Computed values

| Compound | Space group | Theory | Remark | ΔH$_{f}$ [eV/atom] | expt. |
|---|---|---|---|---|---|
| tetragonal AgMgZnGaS$_{4}$ | I-4 | DFT-PBEsol | - | -0.83 | - |
| cubic Nb$_{6}$PtAl | Pm-3 | DFT-r2SCAN | - | -0.36 | - |
| In4AlSb5 | R3m | r²SCAN+SOC | - | -0.24 | - |
| tetragonal ZrRh$_{2}$Ni | P4/mmm | RPA@r²SCAN | - | -0.62 | - |
| HfZrNiS4 | Cm | MACE-MPA-0+D3(BJ) (machine-learned potential) | - | -1.49 | - |
| tetragonal LaAgSi | I4$_{1}$md | DFT-PBEsol | - | -0.55 | - |
| trigonal KNaCu$_{2}$Se$_{2}$ | P-3m1 | PBEsol+D3(BJ) | - | -0.62 | - |
| PtPdAgZn | Pmmm | DFT-HSE06 | - | -0.36 | - |
| MgSiO$_{3}$ post-perovskite | - | DFT (LDA) | doubtful: it includes the strain energy of another functional's geometry | -3.03 | MgSiO3 (enstatite, Pbca): formation enthalpy = -1546.8 kJ/mol (298 K) |
| rhombohedral PdO$_{2}$ | R-3m | rVV10 | - | -0.50 | - |
| Bi2TaNbO8 | C2 | DFT-r2SCAN | - | -2.33 | - |
| Ti2Pt | I4/mmm | MACE-MPA-0 (machine-learned potential) | - | -0.73 | - |
| TiNb2Ta2N5 | P3m1 | DFT-PBEsol | - | -1.39 | - |
| orthorhombic C$_{4}$Ge$_{3}$Si$_{3}$ | Imm2 | DFT-HSE06 | doubtful: it includes the strain energy of another functional's geometry | 0.48 | - |
| MgAgCl3 | R-3 | DFT (LDA) | - | -1.45 | - |
| CdHg4S3Te2 | Cm | DFT-r2SCAN | - | -0.28 | - |
| tetragonal Sc$_{3}$OsRuAu | I4/mmm | r²SCAN+SOC | - | -0.72 | - |
| rhombohedral perovskite LaNiO$_{3}$ | - | DFT-PBEsol | - | -2.30 | - |
| tetragonal CaCo$_{2}$SiSb | I4mm | MACE-MPA-0 (machine-learned potential) | - | -0.47 | - |
| monoclinic IrSnTe | P2$_{1}$/c | BLYP | doubtful: it includes the strain energy of another functional's geometry | -0.09 | - |
| CaC6 | R-3m | r²SCAN+SOC | - | -0.16 | - |
| cubic RhNiCuGa | F-43m | DFT-PBEsol | - | -0.34 | - |
| AuFeO2 | R-3m | DFT-HSE06 | - | -1.05 | - |
| monoclinic K$_{2}$CdBr$_{3}$Cl | Cm | PET-OMAD-S (machine-learned potential) | - | -1.50 | - |